Computed values

At the HSE06 on r2SCAN+rVV10 geometries level, an unsupported 6-cation-layer Hf$_{0.5}$Zr$_{0.5}$O$_2$ (100) slab cleaved from the monoclinic P21/c phase (Hf and Zr in alternate planes, 2×1 cell, bare) (remark: not checked against measurements) shows a surface energy σ (mean of both faces) of 1.71 J/m², an E$_{rel}$ (reference: bulk monoclinic P21/c) of 489.4 meV per cation and a magnitude of the vacuum potential step across the slab of 0.00 eV. At the r2SCAN on r2SCAN+rVV10 geometries level, a free-standing (100) film of 6 cation layers cut from monoclinic (P21/c) HfO2 (at -3% biaxial strain, bare) (remark: not checked against measurements) shows a surface energy σ (mean of both faces, relative to the equally strained crystal) of 2.05 J/m², a total energy referenced to the zero-strain bulk monoclinic phase (space group P21/c) of 641.8 meV per cation, an energy of the corresponding bulk at the same strain with respect to unstrained monoclinic (P21/c) bulk of 94.8 meV per cation and a magnitude of the vacuum potential step across the slab of 0.00 eV. According to one-shot HSE06 on r2SCAN+rVV10 orbitals and geometries, an unsupported 6-cation-layer ZrO$_2$ (100) slab cleaved from the monoclinic P21/c phase (with 4 H2O taken up on each face per 28 Å² cell) (remark: the same calculation in r2SCAN+rVV10 missed its lab check) has a surface energy σ (mean of both faces, relative to the crystal and free H2O at 0 K) of -0.59 J/m² and a total-energy change on adsorption per H$_2$O added to the pristine slab (negative if stabilizing) of -0.960 eV.